RPBE//rev-vdW-DF2 gives the reaction Sc(acac)* → Sc(CH3C(O)CHC(CH2)O)* + H* on Al/Sc-terminated Al3Sc(111) (acac: acetylacetonate) an E_a from the adsorbed reactant of 1.20 eV.
B2GP-PLYP-D3(BJ)//ωB97X-D3(BJ) predicts that the gas-phase dissociative electron attachment e⁻ + GeH3(NMe2) → GeH3 + NMe2⁻ (remark: not checked against measurements) has a thermodynamic threshold energy at 0 K of 2.60 eV.
DD-RSH-CAM predicts that interstitial Cu in wurtzite InN (P63mc) (remark: an unsure finite-size correction; a lower state may be missing; a charge may not be stable; this method missed its lab check on levels) has a zero-phonon energy for electron capture at a centre of charge +2 of 0.39 eV, a structural relaxation energy after a defect of charge +2 captures an electron of 0.61 eV, an average phonon energy for electron capture in charge state +2 of 56 meV, a lower bound on the HR factor for electron capture at charge +2 of 10.9 and a classical nonradiative multiphonon (NMP) barrier for electron capture in charge state +2 of 0.02 eV.
rev-vdW-DF2//r2SCAN+rVV10 gives the reaction AcOH → OAc* + H* (by O-H scission; AcOH = acetic acid) on amorphous Ta2O5 with 4.7 OH per nm² (1.27 nm² cell) (remark: r2SCAN+rVV10 missed its lab check on barriers; one patch of a glass that a learned potential made; the slab has a lower form) an activation barrier relative to the adsorbed state of 0.32 eV and a ΔE_TS (vs. separated reactants) of -1.10 eV.
r2SCAN+rVV10 predicts that the etch step (*O)3Si(CH3) + HF(g) + NH3(g) → (*O)2SiF(CH3) + *OH + NH3(g) (HF breaking the Si-O back bond, with NH3 as the proton's relay) on SiO2 (amorphous, Si-CH3 coverage 4.1 nm⁻²) (at the Si that starts bonded to O at 1.61, O at 1.64, O at 1.66 and C at 1.84 Å, whose 1.66 Å bond breaks, 1.45 nm² cell) (remark: may include the release of crowding strain; one patch of a glass that a learned potential made; one site of one small amorphous model) has a ΔZPE of reaction (isolated reactants to isolated products) of 0.06 eV.
r2SCAN meta-GGA gives Ta migration by the interstitial mechanism in diamond-cubic Ge (Fd-3m) (path: the lowest for long-range travel, charge +2) (remark: this method missed its lab check) a migration volume (positive if pressure raises the barrier) of 14.7 Å^3, a biaxial strain sensitivity of the activation energy for migration, (001) plane, tension positive of -86 meV/%, a min. dE_m/dε over orientations (uniaxial stress ∥ [110], tensile ε > 0) of -51 meV/% and a largest (most positive) strain coefficient of the migration energy among orientations, under uniaxial tension along [110] of -33 meV/%.
r2SCAN meta-GGA predicts that an O atom (bonded to 2 In and 2 Zn; 2.78 Å from the defect) at an O vacancy (charge 0; the missing O was bonded to 1 In and 3 Zn; nearest metals Zn at 1.4 Å, Zn at 1.8 Å, Zn at 1.9 Å, In at 2.3 Å and Zn at 3.0 Å) in In-Zn-O in the amorphous phase (In:Zn at. ratio 1:1) (remark: not checked against measurements; a learned potential made the glass; with the core hole its sign may differ) has an initial-state O 1s core-level shift (CLS) from the mean O binding energy in the defect-free film of 0.16 eV and an initial-state ΔBE(O 1s) vs. the same atom without the defect of 0.21 eV.
ωB97M-V//ωB97X-D3(BJ) predicts that gaseous RhH(CO)4 (name: tetracarbonylhydridorhodium) has a Rh 4d weight in the hole orbital created by vertical ionization of 56 %, a C 2p weight in the hole orbital created by vertical ionization of 16 %, a C 2s weight in the hole orbital created by vertical ionization of 12 %, an O 2p weight in the hole orbital created by vertical ionization of 12 %, a hole-orbital weight outside the occupied free-atom shells (vertical ionization) of 4 % and a r_rms (ionized orbital, vertical ionization) of 1.6 Å.
r2SCAN meta-GGA predicts that an O atom (neighbours Ga at 1.97 Å (which has 5 O), In at 2.14 Å (4 O), In at 2.24 Å (6 O), In at 2.42 Å (5 O); 4.18 Å from the defect) at an O vacancy holding one H (charge 0; as H on metal; the missing O was bonded to 2 In, 1 Ga and 1 Zn; nearest metals In at 1.6 Å, Ga at 2.3 Å, Zn at 2.3 Å, In at 2.4 Å and Ga at 3.4 Å) in melt-quenched amorphous InGaZnO4 (quench rate 3 K/ps) (remark: a learned potential made the glass; it may ionize in a larger cell; this form is never the stable one in HSE06) has an atomic s spin population ρ_s in the PAW sphere of 0.005 electrons and a p-projected spin density integrated over the atomic PAW sphere of 0.044 electrons.
DD-r2SCAN gives a Se atom occupying a Si lattice site (Se_Si) in zinc blende Si0.5Ge0.5 (F-43m, No. 216) (an ordered alloy, net spin 0 μB at charge +2 and 1 μB at charge +1) (remark: such values missed their lab check) a PL FWHM (0 K, electron capture, initial charge +2) of 0.07 eV and a full width at half maximum of the emission band at 0 K for hole capture at charge +1 of 0.07 eV.
optB88-vdW//rev-vdW-DF2 predicts that SiBr(ads) + H(ads) → HBr(ads) + Si(ads) on Si-terminated Mo3Si(110) (remark: not checked against measurements) has a reaction energy with each species adsorbed separately of 0.74 eV.
ωB97X-D3(BJ) gives an intermediate of the gas-phase silylation IrCl(CO)3 + SiH4 → Ir(SiH3)(CO)3 + HCl (singlet, whose only reacting bonds are the old Ir-Cl and the new Ir-Si) an Ir-Cl bond length (bond that breaks during the reaction) of 2.38 Å, a bond order (Mayer) of the Ir–Cl bond broken on going from reactants to products of 0.69, a H-Si bond length (bond that breaks during the reaction) of 2.64 Å, a bond order (Mayer) of the H–Si bond broken on going from reactants to products of 0.10, a d(Ir–Si) for the bond formed by the reaction of 2.41 Å and a Mayer bond index of the Ir-Si bond that the reaction creates of 0.74.